Calculations on Cd substituting for Cu (Cd_Cu) (next to 4 Cu, 2 Fe and 8 Hf) in Hf4FeCu3 in Pmmm (1/12 substitution) with r2SCAN (remark: doubtful: the cells may differ in a second way, such as a distortion that only some of them made, so their differences needn't come from the stated change) yield a substitutional energy of 0.71 eV. Calculations on In substituting for Mg (In_Mg) in MgLaSn in P63/mmc (1/12 substitution) with mBEEF (remark: doubtful: it includes the strain energy of another functional's geometry) yield a substitutional energy of -0.04 eV. Calculations on Au substituting for Cu (Au_Cu) (site 2 of 2) in D0a Cu3Al (1/24 substitution) with r2SCAN yield a substitutional energy of -0.02 eV. With PBEsol, we obtain for Au substituting for Cu (Au_Cu) (next to 12 Cu) in AgCu4 in I4/mmm (1/20 substitution) a substitutional energy of -0.18 eV.